reactant complex of the gas-phase ligand exchange Co(tmeda)Cl2 + Al(C2H5)3 → Co(tmeda)(C2H5)Cl + Al(C2H5)2Cl, quartet; tmeda: tetramethylethylenediamine | ωB97X-D3(BJ) | entropy difference ΔS vs. free reactants (298 K, 1 bar) -197.9 J/(mol K) | q_Hirshfeld (first reactant fragment) 0.34 e | Nα − Nβ on the first reactant fragment 2.98
the reactant complex of the gas-phase ligand exchange MoHCp(CO)3 + AlCl3 → MoHCl(CO)3 + AlCpCl2, singlet | ωB97X-D3(BJ) | entropy difference ΔS vs. free reactants (298 K, 1 bar) -166.0 J/(mol K) | r_Mo–Al (extra reactant–reactant bond) 3.20 Å | Mayer bond order (MBO) of the additional Mo–Al bond linking the reactants 0.21 | r_H–Al (extra reactant–reactant bond) 1.74 Å | Mayer bond order (MBO) of the additional H–Al bond linking the reactants 0.30 | q_Hirshfeld (first reactant fragment) 0.34 e
exit-channel complex of the gas-phase Si(OCH3)4 + O → Si(OCH2)(OCH3)3 + OH abstraction, triplet spin state | ωB97X-D3(BJ) | entropy difference ΔS vs. free reactants (298 K, 1 bar) -88.4 J/(mol K) | q_Hirshfeld (first reactant fragment) 0.19 e | Nα − Nβ on the first reactant fragment 1.02
the product complex of the gas-phase reaction MoO2Br2 + Si(NH2)3 → MoOBr2 + Si(O)(NH2)3, doublet; second reactant: a molecular model of a K centre, which is a threefold Si with an unpaired electron; surface modeled: silicon nitride | ωB97X-D3(BJ) | entropy difference ΔS vs. free reactants (298 K, 1 bar) -195.0 J/(mol K) | r_Mo–N (extra reactant–reactant bond) 2.24 Å | Mayer bond order (MBO) of the additional Mo–N bond linking the reactants 0.50 | q_Hirshfeld (first reactant fragment) -0.43 e | Nα − Nβ on the first reactant fragment 0.98
reactant complex of the gas-phase protolysis Ir(acac)(cod) + HCOOH → Ir(HCOO)(cod) + Hacac, singlet; Hacac: acetylacetone (enol), acac: acetylacetonate, cod: 1,5-cyclooctadiene | ωB97X-D3(BJ) | entropy difference ΔS vs. free reactants (298 K, 1 bar) -158.6 J/(mol K) | q_Hirshfeld (first reactant fragment) 0.10 e
reactant complex of the gas-phase oxidative addition Rh(C2H4)2(acac) + PH3 → RhH(C2H4)2(acac)(PH2), singlet; acac: acetylacetonate | ωB97X-D3(BJ) | entropy difference ΔS vs. free reactants (298 K, 1 bar) -148.9 J/(mol K) | q_Hirshfeld (first reactant fragment) -0.21 e
the reactant complex of the gas-phase abstraction Ru(chd)(CO)3 + F → Ru(cyclo[CH2CHCHCHCHCH])(CO)3 + HF, doublet; chd: 1,3-cyclohexadiene | ωB97X-D3(BJ) | entropy difference ΔS vs. free reactants (298 K, 1 bar) -97.2 J/(mol K) | r_Ru–F (extra reactant–reactant bond) 1.99 Å | Mayer bond order (MBO) of the additional Ru–F bond linking the reactants 0.65 | q_Hirshfeld (first reactant fragment) 0.37 e | Nα − Nβ on the first reactant fragment 0.97
reactant complex of the gas-phase reaction MoO2Br2 + Si(OH)3(Si(OH)3) → MoO2(Si(OH)3)Br + SiBr(OH)3, singlet; second reactant: a molecular model of an oxygen vacancy, which is an Si-Si bond; surface modeled: silica | ωB97X-D3(BJ) | entropy difference ΔS vs. free reactants (298 K, 1 bar) -203.0 J/(mol K) | r_Mo–O (extra reactant–reactant bond) 2.37 Å | Mayer bond order (MBO) of the additional Mo–O bond linking the reactants 0.24 | q_Hirshfeld (first reactant fragment) -0.15 e